| crystal | case | functional | remark | result |
|---|---|---|---|---|
| gas-phase insertion SiH(N(CH3)2)3 + SiH2 → CH3N(CH3)Si(N(CH3)2)(SiH3)N(CH3)CH3 | - | transition-state theory with Eckart tunneling on PBE0-D3(BJ)//ωB97X-D3(BJ) | the same calculation in ωB97M-V missed its lab check on rates; in ωB97M-V at 300 °C it's limited by collisions, so only an upper bound; overstated, as the saddle lies below the reactants; may be far slower at low pressure | decadic logarithm of the reaction rate constant in cm³ per molecule per second at 100 °C in the high-pressure limit -9.4; decadic logarithm of the reaction rate constant in cm³ per molecule per second at 200 °C in the high-pressure limit -9.3; decadic logarithm of the reaction rate constant in cm³ per molecule per second at 300 °C in the high-pressure limit -9.3; decadic logarithm of the reaction rate constant in cm³ per molecule per second at 400 °C in the high-pressure limit -9.2 |
| clean (0001) surface of ruthenium | reaction HfI4 → HfI3* + I*, 1.01 nm² periodic slab, gas held at 10 Pa | transition-state theory on r2SCAN+rVV10 | this method missed its lab check on sticking probabilities; other bonds change too | Arrhenius activation energy of the reaction from the adsorbed state at 250 °C 0.09 eV; log10(ν / s⁻¹) of the reaction out of the adsorbed state at 250 °C 12.1; log10[k(250 °C)/s⁻¹] for the adsorbed precursor state reacting 11.3; log10 kr (reverse reaction, kr in s⁻¹) at 250 °C 10.9; log10 of the forward rate per site in s⁻¹ at 250 °C, ignoring the reverse reaction 3.9 |
| the reaction CH2CNHCH2* → CH2CNHCH* + H* on Rh(111) | - | harmonic transition-state theory on r2SCAN+rVV10//rev-vdW-DF2 | the same calculation in rev-vdW-DF2 missed its lab check on barriers; the slab's lower magnetic state isn't used | base-10 logarithm of the forward reaction rate constant in s⁻¹ at 200 °C 6.7; base-10 logarithm of the forward reaction rate constant in s⁻¹ at 300 °C 7.9; base-10 logarithm of the forward reaction rate constant in s⁻¹ at 400 °C 8.7; log10 of the backward rate constant in site⁻¹ s⁻¹ at 300 °C and unit coverages 6.9 |
| isolated neutral Be–W atom pair | lowest potential curve found, separated-atom asymptote set to zero | scalar-relativistic MP2 | not checked against measurements | V(r = 0.15 Å) 8734.5 eV; V(r = 0.2 Å) 4810.8 eV; V(r = 0.25 Å) 2917.9 eV; V(r = 0.3 Å) 1903.0 eV; V(r = 0.35 Å) 1296.6 eV; V(r = 0.4 Å) 905.8 eV |